Simulation summary

We ran HSE on a Si-for-In substitution in Ag5ZnIn in P4/mmm, #123 (1 of 4 replaced) (remark: doubtful: it includes the strain energy of another functional's geometry) and found that its substitution energy E_sub is 1.11 eV.
When a Cr-for-vanadium substitution in Ta2Nb3VC3 in P3m1, #156 (1 of 4 replaced) is calculated with HSE, the substitution energy E_sub is 2.15 eV.
When a Zr-for-Hf substitution in HfCuSn in P63mc, #186 (1 of 12 replaced) is calculated with SevenNet-l3i5 (machine-learned potential), the substitution energy E_sub is -0.37 eV.
We ran HSE on a Ga-for-In substitution in Bi3InSe6 in Cmc21, #36 (1 of 4 replaced) and found that its substitution energy E_sub is -0.14 eV.
When a S-for-Cl substitution in LiH2OCl in Pmma, #51 (1 of 8 replaced) is calculated with PET-OMat-S (machine-learned potential), the substitution energy E_sub is 3.11 eV.
When a Sc-for-Zr substitution in Zr2Pd9Ge in P4/mmm, #123 (1 of 4 replaced) is calculated with r²SCAN+rVV10+SOC, the substitution energy E_sub is -0.36 eV.
When a Hf-for-Nb substitution in KNaLaNbO5 in P4/nmm, #129 (1 of 4 replaced) is calculated with GGA-PBEsol, the substitution energy E_sub is 1.28 eV.
We ran PET-OMat-S (machine-learned potential) on a P-for-As substitution in YFe4As2 in P42/mnm, #136 (1 of 8 replaced) and found that its substitution energy E_sub is -0.87 eV.
We ran SCAN+rVV10 on a S-for-N substitution (site 2 of 6) in Hf6ZrCN6 in Cm, #8 (1 of 18 replaced) (remark: doubtful: it includes the strain energy of another functional's geometry) and found that its substitution energy E_sub is 2.79 eV.
We ran PET-OMat-S (machine-learned potential) on a Fe-for-Co substitution in YCo2SiP in I4mm, #107 (1 of 10 replaced) and found that its substitution energy E_sub is 0.13 eV.
When a Sn-for-In substitution (site 3 of 3) in La3In5 in Cmcm, #63 (1 of 20 replaced) is calculated with OFR2 (remark: doubtful: it includes the strain energy of another functional's geometry), the substitution energy E_sub is -0.51 eV.
We ran r²SCAN on P substituting for O (site 6 of 6) in Ca2LaNbO6 in Pc (1 in 24) and found that its substitution energy E_sub is 6.80 eV.
When an Al-for-Fe substitution in FeRhPdZn in F-43m, #216 (1 of 8 replaced) is calculated with GGA-PBEsol, the substitution energy E_sub is -2.19 eV.
When a Ga-for-Pb substitution (site 1 of 3) in Pb3CdSn2Se6 in P1, #1 (1 of 6 replaced) is calculated with rev-vdW-DF2 (remark: doubtful: it includes the strain energy of another functional's geometry), the substitution energy E_sub is 0.79 eV.
We ran PET-MAD-S 1.6 (machine-learned potential) on Sr substituting for La in CaLaPd5P2 in P4/mmm (1 in 4) and found that its substitution energy E_sub is 0.74 eV.
When a Bi-for-Ge substitution in SrSnGeO5 in C2/c, #15 (1 of 4 replaced) is calculated with HSE, the substitution energy E_sub is 4.45 eV.